Simulation summary

compound & theory & remark & intralayer hop rate per path on the terrace, 25 °C [s⁻¹] \\
\hline
one adsorbed iridium atom at a step with a triangular microfacet (B type) on the (111) surface of palladium & transition-state theory on r2SCAN+rVV10 with PBEsol's prefactor & this method missed its lab check on barriers; the adatom is metastable, as it's lower once it enters or rearranges the surface; the slab's magnetism may be an artefact & 6.7e+10 \\